| crystal | symmetry | case | theory | remark | result |
|---|---|---|---|---|---|
| amorphous HfO2 film surface with an areal OH density of 6.7/nm² | - | tetrakis(dimethylamido)hafnium adsorbed on a full inhibitor layer of hexanethiol (bound by HexSH + OH* → C6H13S* + H2O; 4.2 per nm²), less one molecule per cell,, A = 1.19 nm² per cell | r2SCAN+rVV10 | not checked against measurements; one patch of a glass that a learned potential made; the reference layer relaxed to a lower form | energy change on adsorption of the intact molecule (negative if bound) -0.78 eV |
| a-InGaZnO4 | - | O atom (bonded to 3 In and 1 Ga; 3.76 Å from the defect) at an O vacancy (charge 0; the missing O was bonded to 3 In and 1 Ga; nearest metals Ga at 1.8 Å, In at 2.0 Å, In at 2.3 Å, In at 2.6 Å and Ga at 3.6 Å) | LAK on r2SCAN geometries | such values missed their lab check; a learned potential made the glass; it may ionize in a larger cell | ¹⁷O quadrupolar coupling constant C_Q -2.07 MHz |
| a-SiCN:H (21 at.% H, Si46N32C26H28) | - | one NO molecule, one amorphous cell, at the diffusion path's bottleneck, nearest atom 1.83 Å from its center in the gas-free matrix, minimum penetrant–matrix distance O–H 1.93 Å | rev-vdW-DF2 on r2SCAN+rVV10 geometries | not checked against measurements; the glass is a bond-switching model; the search can miss sites where the gas takes an electron or reacts; for the intact gas, which may also react with the glass; the gas reacts beyond the saddle | permeation barrier (highest point on the lowest-barrier path through the glass, relative to the free gas) 0.93 eV; migration barrier from the lowest-energy site to the highest saddle point on the most favorable path through the glass 1.30 eV |
| amorphous SiO2 film surface with an areal OH density of 4.1/nm² | - | tricarbonyl(cycloheptatriene)molybdenum adsorbed on a full inhibitor layer of acetic acid (bound by AcOH + OH* → C2H3O2* + H2O; 3.4 per nm²), A = 1.45 nm² per cell | transition-state theory on ωB97M-V//r2SCAN+rVV10 | not checked against measurements; one patch of a glass that a learned potential made; the slab has a lower form; with estimated vibrations | Arrhenius desorption activation energy of the intact molecule at 250 °C 0.69 eV; log10 of the rate constant for non-dissociative desorption in s⁻¹ at 150 °C 9.7; log10 of the rate constant for non-dissociative desorption in s⁻¹ at 250 °C 11.3; log10 of the rate constant for non-dissociative desorption in s⁻¹ at 350 °C 12.3 |
| Si(001)-2×1 with Cl termination | - | reaction BH3(g) + Cl* → BH2* + HCl(g) (exchange with a surface group; the two bonds swap partners) at a surface Ge atom next to Si, in-plane supercell area of 2.36 nm² | transition-state theory on r2SCAN+rVV10 | not checked against measurements | log10 of the reaction rate per free site (s⁻¹) from the gas phase at 1 Torr and 400 °C -8.2; log10 of the reaction rate per free site (s⁻¹) from the gas phase at 1 Torr and 600 °C -5.7; log10 of the reaction rate per free site (s⁻¹) from the gas phase at 1 Torr and 800 °C -4.0; log10 of the reaction rate per free site (s⁻¹) from the gas phase at 1 Torr and 1000 °C -2.9; lg(k/s⁻¹) for passage over the barrier from the adsorbed state at 400 °C -0.1 |
| pseudomorphic Al0.25Ga0.75N on GaN(0001) | - | Ga atom (bonded to 4 N at 1.95 to 1.97 Å; 3.4 Å from the defect's centre; 6.1 Å into the Al0.25Ga0.75N from the interface at the N face (000-1) of GaN) at interstitial H (charge +1; 4.9 Å into the Al0.25Ga0.75N from the interface at the N face (000-1) of GaN) in a stack | PBEsol ΔSCF on HSE06 geometries | atoms' shifts narrowly missed their lab check; one small model of the interface; the alloy is an ordered stand-in; includes this model's interface dipole | EB(Ga 2p) − ⟨EB⟩(Ga 2p inside defect-free GaN) 0.43 eV; Ga 2p ΔBE (initial-state part, ref. mean BE inside GaN without the defect) 0.39 eV; core-hole relaxation part of the Ga 2p chemical shift with respect to the mean line inside the defect-free GaN 0.04 eV |
| AlN(0001), with NH2 on three in four of the top Al atoms and NH3 on the rest | - | reaction N-H* + MoOF4 → N-MoF4(OH)*, 1.00 nm² cell | optB88-vdW//r2SCAN+rVV10 | not checked against measurements; other bonds change too; the polar slab has an unscreened field | reaction energy from the separated reactants to the adsorbed products, with the surface annealed -1.12 eV |
| Au | Fm-3m | free-standing 0.73 nm thick (110) film, 5 atomic layers, 300 K, current along [001] | RPBE on rescaled r2SCAN geometries | not checked against measurements | width-normalised Sharvin conductance GSh/W 6.96 G₀/nm; ballistic conductance per unit area 0.727 ×10¹⁵ S/m²; ballistic G/A as a fraction of the bulk value 0.866; σ/σ_bulk in the constant relaxation time approximation with τ = τ_bulk 0.724 |
| ordered Hf0.5Zr0.5O2 | Pc, #7 | Ga dopant on a Hf site (GaHf), μ_tot(q = -2) = 1 μB, μ_tot(q = -3) = 0 μB | HISS | one charge is never the lowest (negative U); the same atoms are lower as another defect; such values missed their lab check | vertical optical ionization energy, electron to the conduction band, initial charge state -3 2.11 eV |
| NiCp2 adsorbed on bare Ge(100), with buckled dimers (p(2×2)) | - | coverage 0.78 per nm², intact | r2SCAN+rVV10 | this method missed its lab check; partly dissociated, with a bond stretched by over 18% | ΔE_ads (negative means binding) -2.05 eV |
| gas-phase reaction Zn(C2H5)Br → ZnBr + C2H5 | - | - | optB88-vdW//PBE0-D3(BJ) | not checked against measurements | ΔHr(T = 298 K) 264.8 kJ/mol |
| NbRh | Pmma, #51 | relaxed using the r2SCAN functional, b the shortest axis and a the longest | PBEsol + Boltzmann transport with a constant mean free path | the same calculation in r2SCAN missed its lab check | weak-field ordinary Hall coefficient at 295 K with the magnetic field along the a axis 0.134 ×10⁻¹⁰ m³/C; ordinary Hall coefficient for B ∥ b and ωcτ ≪ 1 at 295 K (RH < 0 for electrons) 2.02 ×10⁻¹⁰ m³/C; normal Hall coefficient at 295 K in a weak magnetic field parallel to c (negative for n-type conduction) 0.951 ×10⁻¹⁰ m³/C; ordinary Hall coefficient R0 in the weak-field limit at 295 K, averaged over directions (negative for electron-like carriers) 1.03 ×10⁻¹⁰ m³/C |
| cubic dysprosium oxide | - | Sn dopant on a Dy site, on the 8a site with 6 O neighbours at a mean 2.28 Å | r2SCAN with HSE06 band edges | the host's gap may be too narrow; this method missed its lab check; 4f levels left out | charge-state transition level (+/−) referenced to the VBM 3.98 eV; charge-state transition level (+/−) under the CBM 1.47 eV |
| reaction MoH2Cp2* → MoH2(Cp)* + (Cp)* on Mo(110) precovered with 4.6 H per nm² | - | in-plane cell area 1.75 nm² | r2SCAN+rVV10//rev-vdW-DF2 | the same calculation in rev-vdW-DF2 missed its lab check on clean surfaces' barriers; the clean surface was searched harder than the layer; the clean surface's value is doubtful | ΔETS relative to the clean surface (gas-phase reference for both) 0.12 eV |
| Si(001)-2×1 with H background coverage around the reaction site and one As surface atom at the nearest like site not bonded to that site | - | reaction SiH2Cl2(g) → SiH2Cl* + Cl* (dissociative adsorption) at the two atoms of one dimer (bare Si and bare Si), As site unoccupied by H, 2.36 nm² periodic cell | RPBE//r2SCAN+rVV10 | not checked against measurements | adsorption energy of the reactant before it reacts (negative values mean binding) 0.10 eV; E_rxn (product vs. separated reactants) -1.68 eV |
| amorphous In-Ga-Zn oxide (In:Ga:Zn = 5:1:6) | - | Zn atom (bonded to 5 O; to 4 O without the defect; 2.95 Å from the defect) at an O vacancy holding one H (charge +1; as H on metal; the missing O was bonded to 2 In and 2 Zn; nearest metals Zn at 2.0 Å, In at 2.3 Å, Zn at 2.4 Å, In at 2.5 Å and Zn at 2.9 Å) | r2SCAN meta-GGA | such values missed their lab check; a learned potential made the glass | electric quadrupole interaction constant C_Q(⁶⁷Zn) 15.1 MHz; quadrupolar asymmetry parameter ηQ 0.37 |